| Crystal | Symmetry | Case | Functional | Computed Eg [eV] | measured |
|---|---|---|---|---|---|
| rhombohedral LiNbO3 | R3c, no. 161 | - | HSE06@PBE | 5.46 | optical gap 3.9 eV (single crystal, 298 K, approximate, absorption edge near 320 nm, undoped, unreduced) |
| HfSTe | P3m1 | sheet, 5 layers | r2SCAN+rVV10+SOC | 0.00 | - |